hexagonal SiC (#186), B interstitial at the Si-core 90° basal Shockley partial dislocation, 4H polytype, Burgers vector 1/3⟨1-100⟩, line along ⟨11-20⟩, glide plane (0001), core structure: glide set, with the single-period reconstruction, one defect per 12.3 Å of line
functional: dielectric-dependent r2SCAN hybrid on r2SCAN geometries
remark: the same calculation in r2SCAN missed its lab check in Si
segregation energy to the dislocation for charge state +1, sign chosen so that positive means attraction: 3.16 eV

aqueous SiF3-OZr(OH)3, before any attack on the bond shown by the dash
functional: ωB97M-V/SMD//B3LYP-D4
Si-O Wiberg bond order (bond to the leaving group): 0.90
partial charge on the central Si from IAO population analysis: 2.12 e
leaving-oxygen IAO charge: -0.98 e
HOMO energy: -11.556 eV
E(LUMO) (may correspond to a diffuse state): 0.479 eV